## Y2Pt3P in Fmmm, No. 69
r2SCAN results
perceptual lightness L*: 77
CIELAB red-green coordinate a*: 2
b* coordinate in CIELAB colour space: 6
CIELAB chroma C*: 6

## Mg3Ni in P4_2/mnm, No. 136
r2SCAN results
perceptual lightness L*: 81
CIELAB red-green coordinate a*: 1
b* coordinate in CIELAB colour space: -6
CIELAB chroma C*: 6

## RhInGe in P-62m
r2SCAN results
perceptual lightness L*: 77
CIELAB red-green coordinate a*: 4
b* coordinate in CIELAB colour space: 3
CIELAB chroma C*: 5

## Pd6Ga2Sb in P-62m
r2SCAN results
perceptual lightness L*: 80
CIELAB red-green coordinate a*: -3
b* coordinate in CIELAB colour space: 3
CIELAB chroma C*: 4

## YHg3 in P6_3/mmc, No. 194
r2SCAN results
perceptual lightness L*: 84
CIELAB red-green coordinate a*: 3
b* coordinate in CIELAB colour space: 5
CIELAB chroma C*: 6

## NbRh2Pd in P4/mmm
r2SCAN results
perceptual lightness L*: 84
CIELAB red-green coordinate a*: -1
b* coordinate in CIELAB colour space: -1
CIELAB chroma C*: 1

## La2PTe in R3m, No. 160
r²SCAN+rVV10 results
perceptual lightness L*: 59
CIELAB red-green coordinate a*: 1
b* coordinate in CIELAB colour space: -5
CIELAB chroma C*: 5

## Ca4ScSe5 in I4/mmm, No. 139
r²SCAN+rVV10 results
perceptual lightness L*: 45
CIELAB red-green coordinate a*: 0.00
b* coordinate in CIELAB colour space: -9
CIELAB chroma C*: 9

## Ca2Ag3 in R-3m, No. 166
r2SCAN results
perceptual lightness L*: 88
CIELAB red-green coordinate a*: 1
b* coordinate in CIELAB colour space: 5
CIELAB chroma C*: 5

## Zr3Ru2Ga4 in C2/m, No. 12
r2SCAN results
perceptual lightness L*: 77
CIELAB red-green coordinate a*: 1
b* coordinate in CIELAB colour space: 3
CIELAB chroma C*: 3

## CaCu2Al2 in I4/mmm, No. 139
r2SCAN results
perceptual lightness L*: 90
CIELAB red-green coordinate a*: -4
b* coordinate in CIELAB colour space: 16
CIELAB chroma C*: 16

## Hf2AuAl in Amm2
r2SCAN results
perceptual lightness L*: 72
CIELAB red-green coordinate a*: 4
b* coordinate in CIELAB colour space: 3
CIELAB chroma C*: 5

## La2Au3Al4Ge in P-4m2
r2SCAN results
perceptual lightness L*: 78
CIELAB red-green coordinate a*: -2
b* coordinate in CIELAB colour space: 0.00
CIELAB chroma C*: 2

## CaAu3InAl in C2/c, No. 15
r2SCAN results
perceptual lightness L*: 87
CIELAB red-green coordinate a*: 0.00
b* coordinate in CIELAB colour space: 2
CIELAB chroma C*: 2

## Ba2FeCmO6 in Fm-3m, No. 225
r²SCAN+U results
perceptual lightness L*: 43
CIELAB red-green coordinate a*: 25
b* coordinate in CIELAB colour space: 14
CIELAB chroma C*: 29

## ordered Ba0.5Sr0.5Ge2 in Immm, No. 71
r2SCAN results
perceptual lightness L*: 67
CIELAB red-green coordinate a*: 3
b* coordinate in CIELAB colour space: -9
CIELAB chroma C*: 9

## Cr2Co3Ir3 in P-6m2, No. 187
r2SCAN results
perceptual lightness L*: 86
CIELAB red-green coordinate a*: -2
b* coordinate in CIELAB colour space: 3
CIELAB chroma C*: 4

## Mg5Pd2Ag in Pbam
r2SCAN results
perceptual lightness L*: 89
CIELAB red-green coordinate a*: -4
b* coordinate in CIELAB colour space: 9
CIELAB chroma C*: 9

## Zn5Ga in P-62m, No. 189
r2SCAN results
perceptual lightness L*: 89
CIELAB red-green coordinate a*: 0.00
b* coordinate in CIELAB colour space: -4
CIELAB chroma C*: 4

## Ca2CoAgN in P4/mmm, No. 123
r2SCAN results
perceptual lightness L*: 72
CIELAB red-green coordinate a*: 2
b* coordinate in CIELAB colour space: 0.00
CIELAB chroma C*: 2

## BaPtZnGe2 in I-4m2
r2SCAN results
perceptual lightness L*: 78
CIELAB red-green coordinate a*: -2
b* coordinate in CIELAB colour space: 2
CIELAB chroma C*: 3

## Nb3AsSe3 in P6_3/m, No. 176
r2SCAN results
perceptual lightness L*: 69
CIELAB red-green coordinate a*: 0.00
b* coordinate in CIELAB colour space: 3
CIELAB chroma C*: 3

## CaPd2SnSb in P4/nmm, No. 129
r2SCAN results
perceptual lightness L*: 81
CIELAB red-green coordinate a*: -3
b* coordinate in CIELAB colour space: 34
CIELAB chroma C*: 35

## Ge3As2Te6 in R3m, No. 160
r²SCAN+rVV10 results
perceptual lightness L*: 89
CIELAB red-green coordinate a*: -1
b* coordinate in CIELAB colour space: -1
CIELAB chroma C*: 2